formula  space group  system  functional  remark  result
CdI2-type ferrous bromide  P-3m1  atomically thin sheet, number of layers: 2  r2SCAN meta-GGA  -  electronic DOS in a window of about ±0.2 eV centered on the Fermi energy 0.817 states/eV per atom; spin polarization near the Fermi level -100 %; largest atomic spin magnetic moment 3.577 Bohr magnetons
Al2CS  R3m  (11-20) surface, 8.5 Å film  DFT-LDA  -  electronic DOS in a window of about ±0.2 eV centered on the Fermi energy 0.240 states/eV per atom
AuIn2  Fm-3m  (110) surface, 4.6 Å film  DFT (PBEsol)  doubtful  electronic DOS in a window of about ±0.2 eV centered on the Fermi energy 0.508 states/eV per atom
La2PI2  P-3m1  -  PBE+D3  -  electronic DOS in a window of about ±0.2 eV centered on the Fermi energy 0.357 states/eV per atom
rhombohedral RuRh (11-20)  R-3m  6.7 Å thick  DFT (PBEsol)  -  electronic DOS in a window of about ±0.2 eV centered on the Fermi energy 1.506 states/eV per atom
molybdenum (110)  -  6.6 Å thick  DFT-LDA  -  electronic DOS in a window of about ±0.2 eV centered on the Fermi energy 0.992 states/eV per atom
MoCoSi  F-43m  (110) surface, 3.9 Å film  DFT (PBEsol)  -  electronic DOS in a window of about ±0.2 eV centered on the Fermi energy 1.152 states/eV per atom; spin polarization near the Fermi level -5.39 %; largest atomic spin magnetic moment 0.114 Bohr magnetons
trigonal Co$_{3}$ZnSi$_{5}$ (11-20)  P3m1  3.8 Å thick  WC  -  electronic DOS in a window of about ±0.2 eV centered on the Fermi energy 0.682 states/eV per atom
tetragonal ZnIn$_{2}$ (101)  I4/mcm  8.4 Å thick  DFT (PBEsol)  -  electronic DOS in a window of about ±0.2 eV centered on the Fermi energy 0.422 states/eV per atom
tetragonal CeNi$_{2}$GaAs (100)  I4mm  4.1 Å thick  DFT (PBEsol)  doubtful  electronic DOS in a window of about ±0.2 eV centered on the Fermi energy 1.569 states/eV per atom
TaWGe$_{2}$Si$_{2}$  -  film, in (100) orientation,, thickness ≈ 8 Å, indices referred to the ordered cell  DFT (PBE)  -  electronic DOS in a window of about ±0.2 eV centered on the Fermi energy 0.683 states/eV per atom
hexagonal NaIn$_{2}$ (10-11)  P6/mmm  13.8 Å thick  DFT (PBEsol)  -  electronic DOS in a window of about ±0.2 eV centered on the Fermi energy 0.453 states/eV per atom